We ran HSE06 on a (10-10)-oriented surface of Sc3ZnAl3Si2 (P-62m, hexagonal) (17.4 Å thick layer) (remark: doubtful: it includes the strain energy of another functional's geometry) and found that its surface energy is 1.34 J/m2.
When a (0001) film of Gd2O3 (about 12 Å thick) is calculated with HSEsol, the largest spin moment on one atom is 6.854 μB.
We ran AM05 on the (10-11) surface of Ni2Se3 (R-3c) (7.5 Å film) (remark: doubtful: it includes the strain energy of another functional's geometry) and found that its surface energy is 0.80 J/m2.
When MnIr2Ga4 (C2/m, monoclinic) is calculated with r2SCAN, the volume is 15.1 Å³/atom.
We ran GAM on a (001)-oriented surface of plumbous oxide (PbO) (P212121, orthorhombic) (13.0 Å thick layer) and found that its electron affinity is 2.61 eV.
We ran PBEsol on a W_Ta center in Zr3Ta2C5 (C2/m, monoclinic) (1 in every 6 substituted) and found that its density of states within about 0.4 eV of the Fermi level is 0.278 states/eV per atom.
When an Y_Sc center in a sheet of scandium sesquiselenide (Sc2Se3) (1 in every 14 substituted) is calculated with HISS, the electron affinity is 4.60 eV.
When a (10-10)-oriented surface of hexagonal YH3O3 (10.8 Å thick layer) is calculated with LDA (remark: doubtful: the cell isn't fully relaxed), the surface energy is 0.64 J/m2.
When SrBeAsH (P3m1, trigonal) is calculated with MS-B86bl, the hole mass (harmonic mean over directions) is 1.967 m_e.
When Y3O (P6322, hexagonal) is calculated with r2SCAN, the density of states within about 0.4 eV of the Fermi level is 1.103 states/eV per atom.
When a (010)-oriented surface of In5Se (Cm, monoclinic) (7.7 Å thick layer) is calculated with r2SCAN, the calculated band gap is 0.00 eV.
We ran SevenNet-l3i5 (machine-learned potential) on Y3C2 (R-3m) and found that its lowest optical phonon at the zone centre (negative if imaginary) is 82.23 cm⁻¹.